[DD-PBE0 on HSE06 geometries] aluminum nitride (AlN), V_{N} center, charge 0, spin 1/2, about Cs symmetry, nucleus: Al with 4 N at 1.88 to 1.90 Å, 5.89 Å from the atom with the most spin, mean of 2 alike: quadrupole coupling eQVzz/h of ²⁷Al = 1.98 MHz, net spin on the atom (in its Voronoi cell) = 0.006 electrons